the C2CaNiO6 (10-14) surface (space group R-3, #148) (terminated by O over O and C, from the bulk band edges) was studied in HSE, where its electron affinity equals 2.18 eV.
S_i in indium(III) sulfide (In2S3) (space group I4_1/amd, #141) was studied in r2SCAN with HSE06 band edges, where its unpaired electrons (charge +2) equals 0.00, its unpaired electrons (charge +1) equals 1 and its unpaired electrons (charge 0) equals 0.00.
Within r²SCAN, the CrLa2N4 (100) surface (space group Pnma, #62) (terminated by La over 2 N, N, Cr and LaN) is found to have a surface energy of 1.30 J/m2.
the CoO5Zn4 (11-20) surface (space group P3m1, #156) (terminated by CoO5Zn4 over CoO5Zn4, pattern: 1 of 2 that end so) was studied in r2SCAN+U, where its outer atoms move out from slab middle (Co) equals -0.17 Å, its outer atoms move out from slab middle (O) equals 0.00 Å and its outer atoms move out from slab middle (Zn) equals -0.24 Å.
In_Ti in rutile titania (space group P4_2/mnm, #136) was studied in DD-RSH-CAM (remark: further charges may be stable), where its emission width at 300 K (electron capture at charge 0) equals 0.78 eV.
Te_Sb in CaO10S6Sb10 (space group C2/c, #15) (Wyckoff site 8f, x = 0.23, y = 0.41, z = 0.13, optimal growth conditions for forming this defect) was studied in r2SCAN with HSE06 band edges (remark: The perfect crystal gains by a distortion that a defect or a carrier set off in another calculation, so it is probably unstable at 0 K, and these numbers are for the undistorted form), where its formation energy with Fermi level at valence band top (charge +1) equals -0.18 eV, its formation energy with Fermi level at valence band top (charge 0) equals 1.13 eV and its formation energy with Fermi level at valence band top (charge -1) equals 2.14 eV.
Within HSE, C vacancy in C17H16N2 (space group P-1) (site 2i at 0.15 0.85 0.67) is found to have a transition level above valence band (0/-1) of 3.41 eV and a transition level below conduction band (0/-1) of 0.17 eV.
Within r²SCAN, the Al6Tc (110) surface (space group Cmcm, #63) (terminated by Al over 2 Al) is found to have a tensile surface stress averaged over directions of 0.3 N/m.
As measured, Nb2O5 (phase not stated) has an ionisation energy of 7.79 eV. Within HSE, the M-niobium(V) oxide (110) surface (terminated by 4 O over 3 O, from the bulk band edges) is found to have an ionization energy of 7.06 eV.
the CdI2-type germanium diiodide (10-11) surface (terminated by I over Ge) was studied in r2SCAN+rVV10, where its surface energy equals 0.26 J/m2.
B2CdF10Xe (space group P2_1/c, #14) was studied in r2SCAN+rVV10, where its layer electron affinity equals 4.60 eV, its layer thickness between outermost nuclei equals 10.97 Å, its layer spacing in the crystal equals 9.84 Å and its shortest contact between layers equals 2.71 Å.
F on Se's site in MgHgSe2 (space group P-4m2) was studied in r2SCAN+rVV10 with HSE06 band edges, where its transition level above valence band (+1/-1) equals 1.29 eV and its transition level below conduction band (+1/-1) equals 0.22 eV.
Ni_Zn in zinc aluminum selenide (ZnAl2Se4) (space group I-4, #82) was studied in r2SCAN with HSE06 band edges, where its zero phonon line (hole capture at charge -1) equals 2.14 eV, its relaxation energy (hole capture at charge -1) equals 0.23 eV, its mean phonon energy (hole capture at charge -1) equals 37 meV, its lower bound on the Huang Rhys factor (hole capture at charge -1) equals 6.1, its classical barrier to nonradiative capture (hole capture at charge -1) equals 4.02 eV and its emission peak if radiative (hole capture at charge -1) equals 1.91 eV.
the BeInLa3S7 (10-10) surface (space group P6_3, #173) (terminated by half a plane of In over S) was studied in r²SCAN, where its surface energy equals 0.69 J/m2.
Si on O's site in ZrO2 (space group Pca21) (site 4a at 0.13 0.43 0.36) was studied in HSE (remark: further charges may be stable), where its transition level above valence band (+4/+2) equals 3.47 eV, its transition level below conduction band (+4/+2) equals 2.03 eV, its transition level above valence band (+2/0) equals 3.94 eV, its transition level below conduction band (+2/0) equals 1.56 eV, its transition level above valence band (0/-2) equals 4.55 eV and its transition level below conduction band (0/-2) equals 0.95 eV.
Within r2SCAN+rVV10 with HSE06 band edges, V_Sr in S5SeSr6 (space group C2/m, #12) (Wyckoff site 8j, x = 0.25, y = 0.33, z = 0.75, optimal growth conditions for forming the defect) is found to have a formation energy with Fermi level at valence band top (charge -2) of 4.80 eV.
N on Al's site in GaAl2N3 (space group Cc) (site 4a at 0.5 0.08 0.5, in the growth that favours it most) was studied in r2SCAN with HSE06 band edges (remark: further charges may be stable), where its formation energy with Fermi level at valence band top (charge +2) equals 5.65 eV, its formation energy with Fermi level at valence band top (charge +1) equals 6.84 eV, its formation energy with Fermi level at valence band top (charge 0) equals 9.48 eV, its formation energy with Fermi level at valence band top (charge -1) equals 11.93 eV and its formation energy with Fermi level at valence band top (charge -2) equals 16.14 eV.
Within r²SCAN, a hole trapped by its own lattice distortion in argyrodite Ag8GeS6 (remark: no self-trapped carrier was found) is found to have a trapping energy of 0.00 eV.
Within r²SCAN, the AlIrMgTi (111) surface (space group F-43m, #216) (terminated by half a plane of Mg over Al) is found to have a work function of 3.18 eV.
the Mg3Nb2O8 (20-1) surface (space group C2/m, #12) (terminated by O over Nb, from the bulk band edges) was studied in HSE, where its ionization energy equals 9.92 eV.
The (001) surface of LaVO4 (space group P21/c) (ending in O over 2 O) was studied in r²SCAN, where its filled surface states above valence top equals 0.31 eV and its tensile surface stress averaged over directions equals 1.7 N/m.
Mg_i in MgSe2Zn (space group Pmc2_1, #26) was studied in r2SCAN+rVV10 with HSE06 band edges (remark: further charges may be stable), where its unpaired electrons (charge +2) equals 0.00 and its unpaired electrons (charge +1) equals 1.
Within r2SCAN with HSE06 band edges, Al_Mg in NaCl-type magnesium selenide (at the chemical potential limit most favorable to the defect) is found to have a formation energy with Fermi level at valence band top (charge +1) of -1.14 eV, a formation energy with Fermi level at valence band top (charge 0) of 1.34 eV and a formation energy with Fermi level at valence band top (charge -1) of 4.08 eV.
Within r2SCAN with HSE06 band edges, Hf_Y in O12Y4Zr3 (space group P-1, #2) (most favourable growth environment for this defect, position 2i, (x, y, z) = (0.39, 0.7, 0.87)) (remark: further charges may be stable) is found to have a formation energy with Fermi level at valence band top (charge +1) of -4.31 eV.
Within HSE, Be on Al's site next to Zr on Al's site in wurtzite AlN (space group P63mc) is found to have a net spin moment (charge +1) of 1 μB, a net spin moment (charge 0) of 0 μB and a net spin moment (charge -1) of 1 μB.
A random solid solution of Nb3SeS3 (space group P6_3/m, #176) was studied in r²SCAN, where its mixing energy equals 6.8 meV/atom, its interaction parameter equals 0.064 eV per shared site, its density equals 5.35 g/cm³ and its volume above Vegard's law equals 0.0 %.
INpSe (space group Pmmn, #59) was studied in HSE, where its calculated layer band gap equals 2.44 eV.
pyrochlore Mn2O7Sc2 was studied in r2SCAN+U, where its volume equals 10.0 Å³/atom.
Within r²SCAN, the (001) surface of β-TiFeH (space group Pmma) (ending in half a plane of H over Ti) is found to have a surface energy of 1.59 J/m2.
An Er-on-Te substitution in SnTe3O8 (space group #206) was studied in r2SCAN with HSE06 band edges (remark: further charges may be stable), where its zero phonon line (electron capture at charge 0) equals 3.19 eV, its relaxation energy (electron capture at charge 0) equals 1.42 eV, its mean phonon energy (electron capture at charge 0) equals 41 meV, its lower bound on the Huang Rhys factor (electron capture at charge 0) equals 34.5, its classical barrier to nonradiative capture (electron capture at charge 0) equals 0.55 eV and its emission peak if radiative (electron capture at charge 0) equals 1.77 eV.
Within r2SCAN with HSE06 band edges, N_S in chalcopyrite AIS (space group I-42d, #122) (at the chemical potential limit most favorable to the defect) is found to have a formation energy with Fermi level at valence band top (charge +1) of 3.88 eV, a formation energy with Fermi level at valence band top (charge 0) of 3.52 eV and a formation energy with Fermi level at valence band top (charge -1) of 4.26 eV.
the LaNiO4 (011) surface (space group P-1, #2) (terminated by half a plane of O over O, from the bulk band edges) was studied in r2SCAN+U, where its electron affinity equals 4.97 eV.